Computed values

| formula | space group | theory | density of states within about 0.2 eV of the Fermi level [states/eV per atom] |
|---|---|---|---|
| Sn$_3$AsTe$_2$ | C2/m | DFT-LDA | 0.506 |